DFT results

formula  space group  system  method  remark  defect formation energy [eV]
Ca$_2$RuRh$_3$Si$_4$  P$\bar{4}$m2, tetragonal  neutral native Rh interstitial (Rh$_{\mathrm{i}}$), 30-atom supercell, referenced to the pure elements  r2SCAN meta-GGA  -  1.18
Ba$_2$Ga$_3$Al$_4$Ge  P$\bar{4}$m2, tetragonal  neutral antisite Ga on the Al sublattice (Ga$_{\mathrm{Al}}$) (site 3 of 3), 40-atom supercell, referenced to the pure elements  BEEF-vdW  doubtful: it includes the strain energy of another functional's geometry  -0.16
TaNb$_2$WSe$_8$  Pmm2, orthorhombic  neutral antisite W on the Ta sublattice (W$_{\mathrm{Ta}}$), 48-atom supercell, referenced to the pure elements  rVV10  -  0.70
BaRuSbO$_6$  P312, trigonal  neutral interstitial H atom (H$_{\mathrm{i}}$), 27-atom supercell, referenced to the pure elements  DFT (PBEsol)  -  -0.79